Relaxed structures from a DFT study of these cases:
- interstitial F in IrSi (Pnma)
- a neutral Ir vacancy in IrSi (Pnma)
- F trapped at a vacancy of Ir in IrSi (Pnma)
- a neutral Si vacancy in IrSi (Pnma)
- F trapped at a vacancy of Si in IrSi (Pnma)
- F migration by the interstitial mechanism in IrSi (Pnma); at rest F takes a site of Si and pushes that atom out

They can include metastable forms, forms that only their symmetry keeps from distorting, and reference structures, such as a clean host or a free molecule. Many lattices were held, and may come from another functional. Learned potentials proposed many of the starting structures, and made any amorphous part.

A supercell (1 F, 48 Ir and 48 Si atoms), relaxed in r2SCAN:
97
Lattice="0 9.7849 6.2728 0 -9.7849 6.2728 11.097 0 6.2728" pbc="T T T"
Ir 0.053 0.826 1.261
Si 1.05 0.818 3.501
Si 1.078 3.954 3.462
Si 0.956 -2.447 3.757
Ir 2.763 -4.067 4.426
Ir 2.761 -0.826 4.427
Ir 2.772 2.415 4.405
Ir 0.045 5.405 4.842
Ir 5.541 -0.809 4.986
Ir 5.52 2.438 4.989
Si 3.788 4.091 5.841
Si 3.792 -5.69 5.873
Si 3.772 -2.446 5.89
Si 3.791 0.798 5.873
Si 9.353 0.867 5.92
Si 1.798 -7.355 6.641
Si 1.8 2.463 6.638
Si 1.765 -4.1 6.707
Si 1.763 -0.792 6.71
Si 7.272 -0.719 6.72
Si 7.286 2.462 6.663
Si 1.773 5.674 6.656
Ir 0.053 4.062 7.535
Ir 5.558 4.096 7.548
Ir 0.022 -5.815 7.569
Ir 5.564 -5.739 7.566
Ir 5.518 -2.443 7.576
Ir 5.564 0.845 7.565
Ir 0.022 0.93 7.57
Ir 8.28 -2.437 8.05
Ir 11.092 -2.446 7.954
Ir 2.812 -8.972 8.109
Ir 2.819 -5.756 8.109
Ir 2.744 -2.447 8.123
Ir 2.819 0.865 8.109
Ir 8.327 4.042 8.122
Ir 2.813 4.079 8.109
Ir 2.764 7.338 8.078
Ir 8.348 0.874 8.154
Si 4.552 -7.362 9.012
Si 4.541 -4.073 9.008
Si 4.539 -0.819 9.01
Si 10.076 2.432 9.046
Si 4.553 2.469 9.011
Si 4.533 5.728 9.012
Si 4.531 8.95 9.011
Si 10.065 -4.159 9.069
Si 10.07 -0.735 9.076
Si 1.079 0.939 9.737
Si 6.511 -8.948 9.783
Si 6.537 -5.71 9.82
Si 0.968 -2.447 9.837
Si 6.56 -2.445 9.805
Si 6.537 0.817 9.819
Si 1.051 4.074 9.774
Si 6.51 4.056 9.783
Si 6.593 7.339 9.824
Ir 8.287 -7.333 10.715
Ir 8.312 -4.093 10.702
Ir 2.789 -4.039 10.696
Ir 2.788 -0.854 10.695
Ir 8.312 -0.8 10.706
Ir 8.288 2.44 10.708
Ir 2.773 2.479 10.678
Ir 8.311 5.487 10.667
Ir 8.31 9.186 10.662
Ir 0.044 -0.514 11.112
Ir 11.08 -7.307 11.266
Ir 11.082 -4.275 11.337
Ir 5.558 -4.067 11.261
Ir 5.557 -0.824 11.262
Ir 11.082 -0.618 11.341
Ir 11.08 2.414 11.263
Ir 5.519 2.453 11.259
Ir 5.545 5.702 11.262
Si 8.737 7.338 11.962
Si 9.391 -2.447 12.094
Si 3.787 0.802 12.114
F 10.402 7.338 12.143
Si 9.299 -5.729 12.182
Si 3.799 -2.446 12.158
Si 9.3 0.838 12.181
Si 9.353 4.021 12.195
Si 1.773 -0.783 12.928
Si 7.285 2.428 12.929
Si 7.329 -4.069 12.962
Si 7.327 -0.821 12.962
Si 7.274 5.614 13.006
Ir 5.573 -2.445 13.841
Ir 11.081 -2.449 13.807
Ir 5.558 0.796 13.821
Ir 8.342 -2.442 14.429
Ir 8.327 0.855 14.393
Ir 8.348 4.003 14.427
Si 10.095 -4.113 15.221
Si 10.097 -0.779 15.217
Si 10.078 2.46 15.326

A supercell (1 F, 48 Ir and 48 Si atoms), relaxed in r2SCAN:
97
Lattice="0 9.7849 6.2728 0 -9.7849 6.2728 11.097 0 6.2728" pbc="T T T"
Ir 0.011 0.879 1.32
Si 0.978 -2.446 3.551
Si 0.978 0.815 3.552
Si 1.028 4.093 3.56
Ir 2.758 -3.998 4.433
Ir 2.682 -0.815 4.419
Ir 2.758 2.368 4.434
Ir 5.363 -0.817 4.762
Ir 5.519 2.265 4.944
Si 3.744 -5.657 5.86
Si 3.773 -2.414 5.923
Si 3.773 0.782 5.923
Si 9.376 0.79 5.909
Si 3.744 4.026 5.861
F 7.08 -0.809 6.06
Si 7.28 2.471 6.613
Si 1.775 -7.323 6.662
Si 1.781 -4.066 6.677
Si 1.692 -0.816 6.693
Si 1.78 2.435 6.677
Si 1.775 5.692 6.662
Ir 5.544 -5.683 7.538
Ir 5.544 4.052 7.538
Ir 0.034 -5.702 7.56
Ir 0.034 4.071 7.56
Ir 0.012 7.274 7.593
Ir 5.56 -2.651 7.681
Si 7.203 -0.815 7.733
Ir 5.56 1.021 7.681
Ir 2.768 -8.937 8.118
Ir 2.783 -5.709 8.14
Ir 2.786 -2.429 8.125
Ir 2.786 0.797 8.125
Ir 2.783 4.079 8.14
Ir 8.347 4.09 8.117
Ir 2.768 7.305 8.118
Ir 8.356 -2.731 8.198
Ir 8.356 1.1 8.2
Si 4.462 8.969 8.871
Si 4.519 -7.365 8.979
Si 4.584 -0.815 8.983
Si 10.068 -0.816 8.956
Si 4.519 5.734 8.979
Si 4.501 -4.169 9.088
Si 10.146 -4.149 9.065
Si 4.501 2.537 9.089
Si 10.146 2.519 9.065
Si 6.602 -9.01 9.672
Si 6.603 7.378 9.672
Si 6.543 -5.811 9.79
Si 1.01 -2.427 9.781
Si 1.01 0.795 9.782
Si 1.028 4.061 9.834
Si 6.543 4.18 9.79
Si 6.557 -2.559 9.943
Si 6.558 0.927 9.943
Ir 8.308 -0.816 10.625
Ir 8.309 -7.463 10.682
Ir 8.309 -4.242 10.695
Ir 2.746 -4.072 10.705
Ir 2.796 -0.816 10.695
Ir 2.746 2.44 10.705
Ir 8.309 2.612 10.695
Ir 8.309 5.831 10.681
Ir 5.583 -0.816 11.237
Ir 5.518 5.89 11.217
Ir 11.088 -7.391 11.267
Ir 5.514 -4.235 11.273
Ir 11.093 -4.109 11.266
Ir 0.023 -0.817 11.274
Ir 11.036 -0.816 11.26
Ir 11.093 2.478 11.266
Ir 5.514 2.604 11.273
Ir 11.088 5.76 11.267
Si 9.307 -2.496 12.053
Si 3.785 -2.446 12.125
Si 3.785 0.814 12.125
Si 9.307 0.865 12.052
Si 9.359 -5.784 12.155
Si 9.359 4.153 12.156
Si 9.375 7.363 12.182
Si 7.303 -4.154 12.881
Si 7.358 -0.816 12.949
Si 7.303 2.522 12.881
Si 7.279 5.682 12.885
Si 1.772 -0.816 12.962
Ir 5.556 -2.483 13.764
Ir 11.095 -2.537 13.807
Ir 5.556 0.852 13.764
Ir 11.095 0.906 13.807
Ir 8.34 -2.59 14.284
Ir 8.34 0.958 14.284
Ir 8.347 4.063 14.391
Si 10.133 -0.816 15.147
Si 10.103 -4.095 15.302
Si 10.103 2.463 15.302
Ir 8.447 -0.817 16.712

A supercell (1 F, 48 Ir and 48 Si atoms), relaxed in r2SCAN:
97
Lattice="0 9.7849 6.2728 0 -9.7849 6.2728 11.097 0 6.2728" pbc="T T T"
Ir 0.012 0.759 1.308
Si 0.999 -2.428 3.525
Si 0.978 0.765 3.525
Si 1.071 4.007 3.495
Ir 2.805 -3.953 4.416
Ir 2.727 -0.815 4.427
Ir 2.759 2.359 4.404
Ir 5.516 -0.656 4.884
Ir 0.013 -7.319 5.013
Ir 0.024 -4.085 4.988
Ir 0.009 2.43 4.981
Ir 5.51 2.403 4.961
Ir 0.05 5.513 4.993
Si 3.77 -5.654 5.823
Si 3.847 -2.381 5.902
Si 3.787 0.782 5.903
Si 9.371 0.909 5.903
Si 3.749 4.02 5.88
F 8.035 -1.432 6.042
Si 7.284 2.488 6.636
Si 1.806 -7.344 6.7
Si 1.794 -4.026 6.655
Si 1.704 -0.836 6.678
Si 1.804 2.435 6.681
Si 1.799 5.707 6.686
Ir 5.56 -5.673 7.522
Si 7.213 -0.901 7.491
Ir 0.036 0.911 7.533
Ir 0.062 -5.705 7.562
Ir 5.545 -2.607 7.62
Ir 5.593 0.896 7.571
Ir 5.556 4.037 7.571
Ir 0.053 4.069 7.58
Ir 2.774 -9.04 8.108
Ir 2.806 -5.648 8.11
Ir 2.766 -2.423 8.142
Ir 2.818 0.76 8.117
Ir 8.355 1.008 8.144
Ir 2.81 4.088 8.141
Ir 2.777 7.367 8.103
Ir 8.36 4.071 8.166
Ir 8.286 -2.791 8.463
Si 4.487 -7.332 8.952
Si 9.959 -0.882 8.964
Si 4.57 -0.842 9.005
Si 4.521 2.462 9.043
Si 10.152 2.453 9.022
Si 4.576 5.751 8.988
Si 4.534 8.99 8.985
Si 4.516 -4.129 9.087
Si 10.155 -4.138 9.065
Si 6.537 -8.859 9.678
Si 6.542 -5.76 9.757
Si 1.032 0.861 9.754
Si 6.549 0.888 9.837
Si 1.076 4.097 9.833
Si 6.533 4.124 9.813
Si 6.621 7.428 9.794
Si 0.962 -2.454 9.871
Si 6.528 -2.528 10.015
Ir 8.307 -7.315 10.694
Ir 2.772 -4.103 10.725
Ir 2.744 -0.807 10.687
Ir 8.293 -0.723 10.707
Ir 2.761 2.426 10.697
Ir 8.307 2.498 10.678
Ir 8.374 5.671 10.732
Ir 8.32 -4.315 10.785
Ir 5.588 5.822 11.233
Ir 5.528 -4.261 11.302
Ir 5.552 -0.752 11.254
Ir 11.045 -0.833 11.26
Ir 5.509 2.5 11.255
Si 9.622 7.273 11.921
Si 9.277 -2.49 12.088
Si 3.812 -2.44 12.113
Si 3.763 0.799 12.141
Si 9.331 0.877 12.136
Si 9.387 -5.764 12.237
Si 9.363 4.046 12.181
Si 1.729 -0.837 12.901
Si 7.289 2.519 12.869
Si 7.342 5.712 12.933
Si 7.297 -4.138 12.958
Si 7.361 -0.787 13.01
Ir 11.074 -2.504 13.849
Ir 5.563 -2.408 13.803
Ir 5.55 0.852 13.785
Ir 11.078 7.326 13.79
Ir 8.351 1.021 14.327
Ir 8.327 -2.561 14.389
Ir 8.359 4.065 14.405
Si 10.086 -0.773 15.153
Si 10.118 -4.118 15.303
Si 10.129 2.489 15.319
Ir 8.307 -0.465 16.678
Ir 11.022 -0.672 17.488

A supercell (1 F, 48 Ir and 48 Si atoms), relaxed in r2SCAN:
97
Lattice="0 9.7849 6.2728 0 -9.7849 6.2728 11.097 0 6.2728" pbc="T T T"
Ir 0.011 0.823 1.305
Si 1.053 -2.404 3.494
Si 0.991 0.82 3.519
Si 0.985 4.045 3.519
Ir 2.815 -4.008 4.444
Ir 2.779 -0.68 4.413
Ir 2.743 2.456 4.437
Ir 0.026 -3.981 4.972
Ir 5.532 2.471 4.982
Ir 5.518 -0.489 5.25
Si 3.774 -5.677 5.862
Si 3.855 -2.374 5.854
Si 9.356 0.877 5.946
Si 3.766 4.039 5.92
Si 3.743 0.919 5.956
Si 1.728 -7.25 6.602
Si 7.344 2.497 6.637
Si 1.734 5.639 6.587
Si 1.795 -4.027 6.655
Si 1.765 -0.82 6.685
Si 1.717 2.447 6.712
Si 7.295 -0.763 6.806
Ir 0.017 -5.656 7.53
Ir 5.578 -5.709 7.524
Ir 0.007 7.337 7.536
Ir 5.558 -2.553 7.56
Ir 0.01 -2.439 7.569
Ir 5.552 1.02 7.611
Ir 0.019 4.112 7.572
Ir 5.572 4.099 7.558
Ir 2.742 -8.742 8.112
Ir 2.777 -5.689 8.099
Ir 8.306 -2.478 8.096
Ir 2.794 -2.437 8.138
Ir 2.759 0.829 8.136
Ir 8.338 0.923 8.147
Ir 2.777 4.098 8.147
Ir 8.355 4.098 8.099
Ir 2.806 7.128 8.07
Si 4.122 8.979 8.625
Si 4.582 -0.788 8.94
Si 4.534 -7.299 9.012
Si 4.538 -4.125 9.004
Si 10.101 -4.041 9.012
Si 10.053 -0.824 8.979
Si 10.105 2.474 9.009
Si 4.571 5.692 9.037
Si 4.513 2.512 9.075
F 5.483 8.189 9.588
Si 6.595 -5.756 9.735
Si 6.558 -8.902 9.781
Si 0.989 0.79 9.811
Si 6.557 0.872 9.794
Si 6.579 4.025 9.795
Si 0.988 4.111 9.838
Si 6.504 -2.462 9.861
Si 1.05 -2.44 9.85
Si 6.956 7.264 10.125
Ir 8.326 -7.345 10.668
Ir 2.764 -4.216 10.661
Ir 8.337 -4.07 10.686
Ir 8.299 -0.821 10.685
Ir 2.775 -0.747 10.718
Ir 8.322 2.416 10.713
Ir 2.736 2.49 10.679
Ir 8.377 5.468 10.706
Ir 8.256 9.152 10.757
Ir 11.076 -7.363 11.246
Ir 5.547 -4.277 11.189
Ir 11.092 -0.806 11.247
Ir 5.523 -0.692 11.232
Ir 5.614 5.65 11.242
Ir 11.092 5.684 11.232
Ir 5.525 2.44 11.302
Ir 11.078 2.398 11.285
Si 3.764 -2.493 11.985
Si 9.372 -5.689 12.108
Si 9.344 -2.429 12.136
Si 3.745 0.88 12.145
Si 9.287 7.332 12.081
Si 9.306 0.762 12.164
Si 9.366 3.979 12.22
Si 7.344 -4.129 12.876
Si 7.221 -0.898 12.946
Si 1.802 -0.816 13.008
Si 7.334 2.404 12.972
Si 7.356 5.659 12.951
Ir 5.54 -2.697 13.534
Ir 11.075 0.716 13.849
Ir 5.5 0.809 13.86
Ir 8.318 -2.514 14.429
Ir 8.293 0.703 14.373
Ir 8.365 4.049 14.41
Si 10.107 2.416 15.247
Si 10.11 -4.07 15.289
Si 10.053 -0.858 15.338
Ir 11.073 -0.81 17.555

A supercell (1 F, 48 Ir and 48 Si atoms), relaxed in r2SCAN:
97
Lattice="0 9.7849 6.2728 0 -9.7849 6.2728 11.097 0 6.2728" pbc="T T T"
Ir 0.015 0.806 1.21
Si 1.041 0.85 3.436
Si 1.062 3.975 3.525
Si 0.949 -2.427 3.596
Ir 2.736 -4.058 4.411
Ir 2.782 -0.797 4.402
Ir 2.785 2.42 4.398
Ir 5.561 -0.937 4.965
Ir 5.542 2.471 4.992
Si 3.853 0.796 5.842
Si 9.28 0.784 5.829
Si 3.753 -5.666 5.87
Si 3.756 -2.448 5.877
Si 3.814 4.006 5.934
Si 1.793 -7.344 6.644
Si 7.332 -0.864 6.648
Si 1.805 -0.7 6.58
Si 1.781 2.402 6.619
Si 1.683 -4.028 6.719
Si 7.309 2.435 6.673
Si 1.793 5.65 6.799
Ir 0.013 -2.055 7.243
Ir 5.577 0.765 7.536
Ir 0.002 -5.907 7.566
Ir 5.535 -5.651 7.556
Ir 5.528 -2.435 7.572
Ir 0.006 0.85 7.55
Ir 0.013 3.876 7.619
Ir 5.568 4.103 7.564
Ir 2.813 -8.956 8.113
Ir 2.771 -5.697 8.091
Ir 8.323 -2.446 8.127
Ir 2.718 -2.325 8.137
Ir 2.805 0.831 8.106
Ir 8.318 0.796 8.107
Ir 2.797 3.938 8.145
Ir 8.308 4.087 8.108
Ir 2.737 7.404 8.096
Si 4.573 -7.331 8.991
Si 4.493 -4.05 9.018
Si 10.123 -4.119 8.961
Si 4.537 -0.813 9.016
Si 10.076 -0.782 8.997
Si 10.028 2.325 9.018
Si 4.577 2.428 8.996
Si 4.473 5.719 8.987
Si 4.556 8.929 8.994
Si 10.054 5.176 9.266
Si 6.598 7.29 9.727
Si 6.531 -5.689 9.798
Si 6.57 -2.454 9.821
Si 1.005 0.85 9.793
Si 6.535 0.834 9.805
Si 1.019 4.039 9.807
Si 6.511 4.113 9.788
Si 6.543 -9.004 9.855
Si 1.337 -2.479 10.197
Ir 8.284 -7.314 10.721
Ir 2.757 -4.282 10.711
Ir 8.327 -4.129 10.674
Ir 8.29 -0.74 10.662
Ir 2.78 -0.628 10.698
Ir 2.777 2.454 10.698
Ir 8.279 2.496 10.704
Ir 8.289 5.616 10.73
Ir 8.334 8.843 10.695
Ir 0.014 -0.817 11.2
Ir 5.52 -0.812 11.236
Ir 11.074 -0.607 11.181
Ir 11.068 2.398 11.25
Ir 11.072 -7.33 11.268
Ir 11.083 -4.19 11.285
Ir 5.536 -4.085 11.253
Ir 5.53 2.494 11.257
Ir 5.517 5.74 11.257
Ir 11.089 5.422 11.486
Si 9.335 -2.418 12.002
Si 3.726 -2.457 12.073
Si 9.386 7.253 12.146
Si 9.32 -5.717 12.17
Si 3.822 0.878 12.184
Si 9.279 0.85 12.156
Si 9.299 3.999 12.248
Si 7.346 -4.017 12.942
Si 1.77 -0.774 12.924
Si 7.272 -0.759 12.876
Si 7.25 2.448 12.959
Si 7.298 5.703 12.988
Ir 5.513 -2.482 13.798
Ir 5.568 0.788 13.833
Ir 11.09 7.402 13.84
Ir 8.314 -2.246 14.269
Ir 8.317 0.834 14.428
Ir 8.313 4.009 14.42
F 10.945 -3.211 15.237
Si 10.061 -0.749 15.28
Si 10.048 2.395 15.362

A supercell (1 F, 47 Ir and 48 Si atoms), relaxed in r2SCAN:
96
Lattice="0 9.7849 6.2728 0 -9.7849 6.2728 11.097 0 6.2728" pbc="T T T"
F 0.725 0.816 2.391
Si 1.017 -2.49 3.472
Si 1.017 4.12 3.472
Si 1.058 0.815 4.1
Ir 2.77 -4.059 4.408
Ir 2.768 -0.894 4.395
Ir 2.768 2.524 4.395
Ir 5.536 -0.821 4.993
Ir 5.537 2.452 4.993
Si 3.779 0.815 5.829
Si 3.809 -5.685 5.862
Si 3.804 -2.47 5.897
Si 3.804 4.099 5.898
Si 9.47 0.815 5.998
Si 1.802 -7.259 6.601
Si 1.759 -4.074 6.634
Si 1.759 5.704 6.634
Si 1.768 -0.86 6.689
Si 7.329 -0.791 6.688
Si 7.329 2.421 6.689
Si 1.768 2.49 6.69
Ir 0.005 -5.72 7.546
Ir 0.001 0.814 7.507
Ir 5.594 0.815 7.547
Ir 0.006 7.35 7.545
Ir 5.573 -5.682 7.55
Ir -0.001 -2.462 7.573
Ir 5.566 -2.45 7.574
Ir -0.001 4.092 7.572
Ir 5.566 4.08 7.574
Ir 2.737 -8.968 7.947
Ir 2.802 -5.669 8.1
Ir 2.791 -2.507 8.103
Ir 8.316 -2.461 8.122
Ir 2.784 0.814 8.09
Ir 2.791 4.138 8.103
Ir 8.316 4.092 8.122
Ir 2.802 7.298 8.1
Ir 8.468 0.814 8.206
Si 4.558 -7.299 9.003
Si 4.562 -4.078 9.021
Si 10.074 -4.076 9.01
Si 10.014 -0.87 8.99
Si 4.553 -0.813 8.994
Si 4.553 2.443 8.994
Si 10.013 2.499 8.99
Si 4.562 5.708 9.021
Si 4.557 8.93 9.002
Si 6.524 -8.97 9.796
Si 6.57 -5.726 9.816
Si 1.005 -2.463 9.782
Si 6.54 -2.453 9.823
Si 1.039 0.815 9.802
Si 6.58 0.815 9.818
Si 1.005 4.094 9.781
Si 6.54 4.083 9.823
Si 6.57 7.356 9.816
Ir 2.761 -0.912 10.629
Ir 2.761 2.543 10.628
Ir 8.315 -7.437 10.714
Ir 2.77 -4.097 10.681
Ir 8.309 -4.1 10.706
Ir 8.296 -0.876 10.717
Ir 8.296 2.505 10.717
Ir 8.309 5.73 10.706
Ir 8.314 9.068 10.714
Ir 11.095 -7.356 11.282
Ir 5.547 -4.103 11.263
Ir 11.076 -4.096 11.252
Ir 11.068 -1.014 11.26
Ir 5.524 -0.795 11.267
Ir 5.524 2.425 11.267
Ir 11.068 2.644 11.26
Ir 5.547 5.732 11.263
Ir 11.076 5.725 11.252
Si 3.727 0.815 12.036
Si 9.319 -5.755 12.138
Si 3.808 -2.47 12.135
Si 9.327 0.815 12.095
Si 9.319 7.385 12.137
Si 9.292 -2.493 12.185
Si 9.292 4.123 12.185
Si 7.316 -4.08 12.946
Si 1.803 -0.895 12.875
Si 7.298 -0.818 12.948
Si 7.299 2.448 12.949
Si 7.316 5.71 12.946
Ir 5.573 -2.472 13.823
Ir 5.473 0.815 13.856
Ir 8.331 -2.438 14.42
Ir 8.298 0.815 14.373
Ir 8.331 4.069 14.42
Si 10.074 -4.079 15.283
Si 10.081 -0.792 15.275
Si 10.081 2.421 15.274
Ir 11.095 -0.798 17.555

A supercell (1 F, 47 Ir and 48 Si atoms), relaxed in r2SCAN:
96
Lattice="0 9.7849 6.2728 0 -9.7849 6.2728 11.097 0 6.2728" pbc="T T T"
F 0.139 1.218 2.225
Si 0.969 -2.429 3.525
Si 0.966 4.083 3.516
Si 1.288 0.847 3.627
Ir 2.755 -4.08 4.434
Ir 2.8 -0.948 4.418
Ir 2.78 2.597 4.403
Ir 0 -0.694 4.869
Ir 5.551 -0.842 4.977
Ir 5.537 2.493 4.978
Ir 0.006 -7.445 5.056
Si 3.752 0.823 5.79
Si 3.753 -5.728 5.879
Si 3.807 -2.488 5.905
Si 3.788 4.132 5.921
Si 9.421 0.807 6.013
Si 1.771 -0.836 6.621
Si 1.788 -7.395 6.706
Si 1.758 -4.07 6.667
Si 7.295 -0.816 6.679
Si 7.303 2.418 6.687
Si 1.777 2.459 6.684
Si 1.754 5.734 6.677
Ir 0.014 -2.395 7.541
Ir 0.026 0.761 7.54
Ir 5.53 0.815 7.539
Ir 5.554 -5.685 7.559
Ir 5.561 -2.475 7.563
Ir 0.008 4.087 7.593
Ir 5.555 4.099 7.566
Ir 2.911 -9.087 8.139
Ir 2.765 -5.696 8.11
Ir 8.312 -2.482 8.121
Ir 2.787 -2.448 8.124
Ir 2.78 0.78 8.075
Ir 2.772 4.123 8.14
Ir 8.317 4.088 8.1
Ir 2.786 7.367 8.123
Ir 8.327 0.766 8.167
Si 10.022 2.453 8.949
Si 4.555 -7.324 8.988
Si 4.528 -4.085 9.023
Si 10.098 -4.074 9.024
Si 4.543 -0.824 9.005
Si 9.975 -0.84 8.958
Si 4.522 2.448 8.99
Si 4.53 5.713 9.027
Si 4.613 8.933 9.011
Si 6.549 -8.957 9.811
Si 6.577 -5.711 9.798
Si 6.563 -2.469 9.809
Si 1.016 -2.433 9.807
Si 1.022 0.789 9.783
Si 6.504 0.82 9.832
Si 6.562 4.08 9.786
Si 6.586 7.319 9.824
Si 1 4.047 9.855
Ir 8.325 -7.425 10.715
Ir 2.757 -4.056 10.705
Ir 8.321 -4.116 10.697
Ir 2.756 -0.823 10.688
Ir 8.299 -0.803 10.727
Ir 2.762 2.408 10.683
Ir 8.306 2.457 10.695
Ir 8.316 5.684 10.695
Ir 8.311 9.064 10.715
Ir 5.541 -4.091 11.258
Ir 11.087 -4.071 11.257
Ir 5.537 -0.868 11.263
Ir 11.092 2.44 11.267
Ir 5.531 2.499 11.254
Ir 5.536 5.681 11.257
Ir 11.082 5.731 11.259
Si 9.349 -5.762 12.13
Si 9.333 -2.448 12.125
Si 3.825 0.794 12.143
Si 9.332 0.834 12.149
Si 9.311 7.366 12.127
Si 3.773 -2.432 12.168
Si 9.352 4.073 12.151
Si 7.334 -4.081 12.923
Si 7.313 2.458 12.939
Si 7.319 5.688 12.924
Si 1.701 -0.777 12.979
Si 7.33 -0.822 12.96
Ir 11.086 -5.648 13.822
Ir 5.578 -2.489 13.835
Ir 5.63 0.817 13.807
Ir 11.085 7.361 13.825
Ir 8.345 -2.463 14.409
Ir 8.358 0.835 14.399
Ir 8.34 4.08 14.395
Si 10.084 -4.05 15.282
Si 10.059 -0.794 15.3
Si 10.106 2.408 15.29
Ir 11.073 -0.785 17.579

A supercell (1 F, 48 Ir and 47 Si atoms), relaxed in r2SCAN:
96
Lattice="0 9.7849 6.2728 0 -9.7849 6.2728 11.097 0 6.2728" pbc="T T T"
Ir 0.015 0.941 1.302
Si 1.014 -2.378 3.495
Si 0.999 0.867 3.536
Ir 2.756 -3.98 4.407
Ir 2.762 -0.815 4.414
Ir 2.762 2.272 4.52
Ir 5.547 -0.816 5
Ir 5.547 2.495 4.978
Si 3.76 -5.708 5.791
Si 3.703 4.077 5.832
Si 3.809 -2.432 5.888
Si 3.814 0.769 5.904
Si 9.317 0.806 5.879
Si 1.761 -7.355 6.613
Si 1.761 -4.062 6.614
Si 7.312 2.473 6.637
Si 1.763 -0.868 6.67
Si 7.324 -0.803 6.706
Si 1.753 2.432 6.723
Si 1.754 5.721 6.72
Ir 5.526 4.077 7.546
Ir 5.555 -5.708 7.555
Ir 0.015 -2.572 7.575
Ir 5.569 -2.488 7.573
Ir 0.004 0.712 7.58
Ir 5.573 0.828 7.564
Ir 0.018 4.077 7.568
Ir 0.004 7.439 7.58
Ir 2.806 -5.709 8
Ir 2.799 -8.906 8.136
Ir 2.8 -2.509 8.136
Ir 8.333 -2.466 8.113
Ir 2.785 0.756 8.107
Ir 8.339 0.898 8.127
Ir 8.325 4.077 8.106
Ir 2.785 7.395 8.107
Ir 2.759 4.078 8.152
Si 4.531 -7.326 9.041
Si 4.53 -4.091 9.039
Si 10.114 -4.046 8.978
Si 4.558 -0.834 9.007
Si 10.062 -0.746 9.003
Si 4.519 2.443 8.996
Si 4.52 5.711 8.997
Si 4.557 8.987 9.007
Si 10.095 2.526 9.074
F 1.443 -5.709 9.656
Si 6.562 -8.955 9.824
Si 6.593 -5.708 9.788
Si 0.999 -2.5 9.809
Si 6.562 -2.462 9.823
Si 1.014 0.746 9.769
Si 6.554 0.823 9.811
Si 6.525 4.077 9.781
Si 6.554 7.331 9.812
Si 0.98 4.077 9.862
Ir 8.332 -7.351 10.681
Ir 8.332 -4.066 10.681
Ir 2.763 -0.816 10.688
Ir 8.306 -0.796 10.7
Ir 2.756 2.35 10.678
Ir 8.279 2.479 10.698
Ir 8.279 5.674 10.698
Ir 8.307 8.948 10.701
Ir 2.764 -3.903 10.792
Ir 11.09 -7.462 11.21
Ir 5.547 -4.126 11.25
Ir 11.09 -3.955 11.212
Ir 5.547 -0.816 11.273
Ir 11.076 -0.794 11.259
Ir 5.522 2.455 11.253
Ir 5.522 5.698 11.254
Ir 11.016 2.384 11.361
Ir 11.015 5.769 11.36
Si 9.369 -5.708 12.093
Si 9.325 0.832 12.149
Si 9.376 4.077 12.143
Si 9.325 7.321 12.15
Si 3.814 -2.4 12.177
Si 9.317 -2.437 12.152
Si 3.808 0.802 12.161
Si 7.312 -4.103 12.909
Si 1.763 -0.764 12.944
Si 7.309 2.458 12.94
Si 7.309 5.694 12.939
Si 7.324 -0.829 12.978
Ir 11.078 -5.709 13.712
Ir 5.573 -2.46 13.837
Ir 5.569 0.857 13.846
Ir 8.339 -2.528 14.4
Ir 8.333 0.833 14.385
Ir 8.348 4.077 14.379
Si 10.115 2.414 15.25
Si 10.094 -4.157 15.346
Si 10.063 -0.886 15.277
Ir 11.076 -0.838 17.532

A supercell (1 F, 48 Ir and 47 Si atoms), relaxed in r2SCAN:
96
Lattice="0 9.7849 6.2728 0 -9.7849 6.2728 11.097 0 6.2728" pbc="T T T"
Ir 0.009 0.889 1.279
Si 1.031 -2.377 3.501
Si 1.024 0.83 3.494
F 0.607 4.077 4.053
Ir 2.761 -4.069 4.428
Ir 2.779 -0.808 4.407
Ir 2.765 2.261 4.517
Ir 5.546 -0.808 5.001
Ir 5.545 2.492 4.986
Si 3.683 4.077 5.823
Si 3.788 -5.708 5.881
Si 3.799 -2.464 5.862
Si 3.826 0.766 5.912
Si 9.311 0.79 5.88
Si 1.726 -7.306 6.628
Si 1.726 -4.111 6.629
Si 7.315 2.464 6.633
Si 1.796 -0.878 6.673
Si 7.293 -0.814 6.709
Si 1.765 2.427 6.728
Si 1.766 5.726 6.73
Ir 0.015 4.077 7.535
Ir 5.521 4.077 7.54
Ir 5.591 -5.708 7.574
Ir 5.555 -2.554 7.569
Ir 0.009 -2.52 7.552
Ir 0.01 0.692 7.58
Ir 5.568 0.852 7.573
Ir 0.01 7.461 7.58
Ir 2.79 -8.845 8.118
Ir 2.792 -5.708 8.072
Ir 2.79 -2.571 8.117
Ir 8.324 -2.467 8.11
Ir 2.794 0.765 8.118
Ir 8.325 0.872 8.13
Ir 2.751 4.075 8.142
Ir 8.314 4.077 8.089
Ir 2.794 7.391 8.119
Si 10.121 -4.039 8.965
Si 4.569 -0.849 8.98
Si 10.05 -0.76 9.013
Si 4.517 2.462 9.009
Si 10.047 2.476 9.005
Si 4.516 5.692 9.008
Si 4.57 9.004 8.981
Si 4.503 -7.293 9.065
Si 4.503 -4.123 9.066
Si 6.548 -8.946 9.819
Si 6.611 -5.708 9.813
Si 1.025 -2.46 9.767
Si 6.548 -2.471 9.819
Si 1.03 0.745 9.773
Si 6.541 0.831 9.824
Si 6.542 4.077 9.765
Si 6.541 7.323 9.824
Si 0.958 4.077 9.853
Ir 8.334 -7.384 10.679
Ir 8.334 -4.033 10.679
Ir 2.779 -0.823 10.679
Ir 8.302 -0.798 10.701
Ir 2.761 2.437 10.701
Ir 8.321 2.481 10.701
Ir 8.322 5.673 10.701
Ir 8.302 8.951 10.701
Ir 2.765 -3.892 10.791
Ir 11.086 -7.477 11.205
Ir 11.086 -3.94 11.206
Ir 5.545 -4.123 11.259
Ir 5.546 -0.823 11.273
Ir 11.087 -0.77 11.251
Ir 11.064 2.26 11.349
Ir 5.544 2.484 11.253
Ir 5.544 5.67 11.252
Ir 11.066 5.894 11.349
Si 9.356 -5.708 12.067
Si 3.799 0.832 12.135
Si 3.825 -2.397 12.185
Si 9.311 -2.421 12.153
Si 9.303 0.808 12.161
Si 9.367 4.077 12.165
Si 9.304 7.345 12.161
Si 7.315 -4.095 12.906
Si 1.795 -0.753 12.946
Si 7.324 2.473 12.941
Si 7.324 5.681 12.941
Si 7.293 -0.818 12.981
Ir 11.064 -5.709 13.735
Ir 5.568 -2.482 13.846
Ir 5.555 0.922 13.842
Ir 8.325 -2.503 14.403
Ir 8.324 0.834 14.383
Ir 8.372 4.077 14.406
Si 10.121 2.408 15.238
Si 10.047 -4.107 15.278
Si 10.05 -0.871 15.286
Ir 11.087 -0.861 17.524
